Computed values

HSE06 on r2SCAN+rVV10 geometries predicts that a slab model of the orthorhombic Pbcn Hf0.5Zr0.5O2 (010) surface (free-standing, 6 cation layers) (indexed on a 4.9 × 5.7 × 5.2 Å cell, Hf and Zr in alternate planes, bare) (remark: not checked against measurements; it may have no barrier to the lower form; only metastable) has a surface energy (mean of both faces) of 1.32 J/m², an energy relative to the bulk monoclinic (P21/c) phase of 439.3 meV per cation and a magnitude of the difference between its faces' vacuum levels of 0.31 eV. LDA on r2SCAN+rVV10 geometries gives a freestanding (100)-oriented film of rocksalt GaN (Fm-3m, 8 cation layers thick) (2×2 cell, with 2 H2O taken up on each face per 36 Å² cell) (remark: the same calculation in r2SCAN+rVV10 missed its lab check; it may have no barrier to the lower form; only metastable) a surface energy (mean of both faces, relative to the crystal and free H2O at 0 K) of -1.42 J/m² and an energy change from the bare film (per H2O taken up, negative if favorable) of -2.968 eV. LDA on r2SCAN+rVV10 geometries gives an isolated slab of 10 cation layers cleaved from bulk α-Ga2O3 (corundum, R-3c) along the (11-20) plane (indexed on a 5.0 × 5.0 × 13.4 Å cell, bare) (remark: not checked against measurements) a surface energy (mean of both faces) of 1.76 J/m², an energy relative to the bulk β (C2/m) phase of 206.3 meV per cation, an energy of the crystal that it was cut from relative to the bulk β (C2/m) phase of -6.1 meV per cation and a magnitude of the difference between its faces' vacuum levels of 0.00 eV. HSE06 on r2SCAN+rVV10 geometries gives a free-standing HfO2 slab (parent phase: polar orthorhombic Pca21, orientation: (001), cation layers: 4) (polar axis c, 1×2 cell, with 1 × (O²⁻ added on the positive face and O²⁻ taken off on the negative face) per 52 Å² cell) (remark: not checked against measurements; it may have no barrier to the lower form; only metastable) a surface energy (mean of both faces) of 1.94 J/m², an energy relative to the bulk monoclinic (P21/c) phase of 864.6 meV per cation and a vacuum level at the polarization's positive face minus that at its negative face of -0.90 eV. r2SCAN+rVV10 on rescaled PBEsol geometries predicts that a (112)-oriented surface of TiN (Fm-3m, #225) (unreconstructed, vicinal to Ti-ended (111), second lowest-energy edge termination in PBEsol at midway chemical potentials, whose least coordinated atom is Ti with 3 neighbours, with 0.33 more N atoms per period than the crystal and its terraces would have) (remark: not checked against measurements; run without spin, though a magnetic state lies lower) has a surface energy (chemical potentials midway between the pure elements' limits) of 3.75 J/m². one-shot HSE06 on r2SCAN+rVV10 orbitals and geometries predicts that a free-standing (101) film of 6 cation layers cut from rutile (P42/mnm) GeO2 (in-plane lattice relaxed, with areas as cut, bare) (remark: not checked against measurements) has a surface energy (mean of both faces) of 1.65 J/m² and an energy relative to the bulk rutile (P42/mnm) phase of 396.9 meV per cation. PBEsol on r2SCAN+rVV10 geometries predicts that free-standing TiO2 in the rutile structure (P42/mnm, (001) slab, thickness = 10 cation layers) (2×2 cell, with 4 HF taken up on each face per 84 Å² cell) (remark: not checked against measurements) has a surface energy (mean of both faces, relative to the crystal and free HF at 0 K) of -0.05 J/m² and an energy change from the bare film (per HF taken up, negative if favorable) of -1.782 eV. one-shot HSE06 on r2SCAN+rVV10 orbitals and geometries predicts that an unsupported (010) nanosheet comprising 5 cationic layers of m-ZrO2 (P21/c) (bare) (remark: not checked against measurements) has a surface energy (mean of both faces) of 1.31 J/m² and an energy relative to the bulk monoclinic (P21/c) phase of 438.9 meV per cation.